First-principles data

crystal & symmetry & functional & result & measured \\
\hline
Y3IrO7 & Cmcm & r²SCAN shifted to the HSE06 gap & refractive index at 589 nm (along a) 2.58; refractive index at 589 nm (along b) 2.31; refractive index at 589 nm (along c) 2.32 & - \\
NpMgS₃ & P2₁/m & r²SCAN shifted to the HSE06 gap & refractive index at 589 nm (at 19° from c) 2.53; refractive index at 589 nm (at 22° from b) 2.96; refractive index at 589 nm (at 30° from a) 3.03 & - \\
Hg₂SrO₂Cl₂ & P2₁/c & r²SCAN shifted to the HSE06 gap & refractive index at 589 nm (along b) 2.03; refractive index at 589 nm (at 49° from a) 2.05; refractive index at 589 nm (at 17° from c) 2.08 & - \\
TaNpBa₂O₆ & C2/m & r²SCAN shifted to the HSE06 gap & refractive index at 589 nm (at 46° from c) 1.95; refractive index at 589 nm (at 11° from a) 2.57; refractive index at 589 nm (along b) 2.78 & - \\
Bi₃O₁₀As₂ & P1̄ & r²SCAN shifted to the HSE06 gap & refractive index at 589 nm (at 17° from b) 1.74; refractive index at 589 nm (at 43° from c) 1.93; refractive index at 589 nm (at 30° from a) 2.22 & - \\
PuBe₂Ba₂O₆ & R3̄m & r²SCAN shifted to the HSE06 gap & refractive index at 589 nm (across c) 1.91; refractive index at 589 nm (along c) 1.96 & - \\
SrSO4 & Pnma & r²SCAN shifted to the HSE06 gap & refractive index at 589 nm (along a) 1.63; refractive index at 589 nm (along b) 1.62; refractive index at 589 nm (along c) 1.61 & refractive index 1.63 (celestite, at 589 nm), refractive index 1.622 (celestine) \\
RuBrCl5 & C2/c & r²SCAN+rVV10 shifted to the HSE06 gap & refractive index at 589 nm (at 31° from c) 2.66; refractive index at 589 nm (at 50° from a) 2.99; refractive index at 589 nm (along b) 3.78 & - \\
Cs₂AlN₅O₁₅ & P3₁21 & r²SCAN shifted to the HSE06 gap & refractive index at 589 nm (across c) 1.63; refractive index at 589 nm (along c) 1.52 & - \\
ReK₂Rb₂CsO₆ & C2/m & r²SCAN shifted to the HSE06 gap & refractive index at 589 nm (along b) 1.99; refractive index at 589 nm (at 19° from a) 2.00; refractive index at 589 nm (at 37° from c) 2.06 & - \\
Ce₂KRb₃Se₆ & C2/m & r²SCAN+rVV10 shifted to the HSE06 gap & refractive index at 589 nm (at 11° from c) 2.49; refractive index at 589 nm (along b) 2.91; refractive index at 589 nm (at 27° from a) 3.16 & - \\
Ge₂TeI₂ & R3̄m & r²SCAN+rVV10 shifted to the HSE06 gap & refractive index at 589 nm (across c) 5.35; refractive index at 589 nm (along c) 4.60 & - \\
SnInBiBr₆ & P3̄1c & r²SCAN+rVV10 shifted to the HSE06 gap & refractive index at 589 nm (across c) 2.50; refractive index at 589 nm (along c) 2.63 & - \\
Bi₂Sr₂O₅ & Ima2 & r²SCAN shifted to the HSE06 gap + SOC & refractive index at 589 nm (along a) 2.44; refractive index at 589 nm (along b) 2.49; refractive index at 589 nm (along c) 2.37 & - \\
Ag₇NbS₆O₂₄ & R3̄ & r²SCAN shifted to the HSE06 gap & refractive index at 589 nm (across c) 1.86; refractive index at 589 nm (along c) 1.87 & - \\
triclinic hilgardite (Ca₂B₅O₉Cl·H₂O) & P1 & r²SCAN shifted to the HSE06 gap & refractive index at 589 nm (at 38° from b) 1.64; refractive index at 589 nm (at 54° from c) 1.64; refractive index at 589 nm (at 16° from a) 1.68 & - \\
CuErSrTe₃ & Cmcm & r²SCAN+rVV10 shifted to the HSE06 gap & refractive index at 589 nm (along a) 3.26; refractive index at 589 nm (along b) 3.27; refractive index at 589 nm (along c) 3.29 & - \\
ZrLi₂Rb₂S₄ & C2/m & r²SCAN shifted to the HSE06 gap & refractive index at 589 nm (along c) 2.26; refractive index at 589 nm (perpendicular to the bc plane) 2.43; refractive index at 589 nm (along b) 2.52 & - \\
AgPt2Se3 & P-3m1 & r²SCAN shifted to the HSE06 gap & refractive index at 589 nm (across c) 3.61; refractive index at 589 nm (along c) 4.05 & - \\
CrMg₃Br₈ & C2/m & r²SCAN+U+rVV10 shifted to the HSE06 gap & refractive index at 589 nm (at 24° from c) 1.83; refractive index at 589 nm (at 15° from b) 1.86; refractive index at 589 nm (at 17° from a) 1.89 & - \\
Pu₂MgI₆ & C2/m & r²SCAN+rVV10 shifted to the HSE06 gap & refractive index at 589 nm (along b) 1.09; refractive index at 589 nm (at 40° from c) 1.89; refractive index at 589 nm (at 22° from a) 2.18 & - \\
ScBiO₃ & R3c & r²SCAN shifted to the HSE06 gap & refractive index at 589 nm (across c) 2.38; refractive index at 589 nm (along c) 2.33 & - \\
ScAgTe₂ & P2/m & r²SCAN+rVV10 shifted to the HSE06 gap & refractive index at 589 nm (at 3° from c) 3.53; refractive index at 589 nm (nearly perpendicular to the bc plane) 3.99; refractive index at 589 nm (along b) 4.01 & - \\
Fe₂KRbBr₈ & P1̄ & r²SCAN+U+rVV10 shifted to the HSE06 gap & refractive index at 589 nm (at 28° from b) 1.89; refractive index at 589 nm (at 48° from a) 1.92; refractive index at 589 nm (at 22° from c) 1.93 & - \\